## amorphous SiO2 with 4.1 OH per nm², full inhibitor layer of bis(dimethylamino)dimethylsilane (bound by SiMe2(NMe2)2 + H* → SiC4H12N* + C2H7N), 1.45 nm² cell, 2.1 molecules per nm²
r2SCAN+rVV10 results
remark: one patch of a glass that a learned potential made; the slab has a lower form
highest occupied level of the slab (relative to vacuum): -5.10 eV
lowest unoccupied level of the slab (relative to vacuum): -1.26 eV

## dimer-reconstructed Si(100)-(2×1) surface, each dimer atom capped by one H, after uptake of 3.4 HF nm⁻², 1.18 nm² cell
r2SCAN+rVV10 results
remark: a rebuilt layer, which a real surface needn't reach; this method missed its lab check on level shifts
highest occupied level of the slab (relative to vacuum): -5.86 eV
lowest unoccupied level of the slab (relative to vacuum): -4.28 eV

## hydroxylated monoclinic HfO2(-111), with 2.3 terminal OH and 2.3 bridging OH per nm², after replacing 0.8 OH per nm² by Cl, 1.31 nm² cell
HSE06//r2SCAN+rVV10 results
highest occupied level of the slab (relative to vacuum): -7.35 eV
lowest unoccupied level of the slab (relative to vacuum): -1.53 eV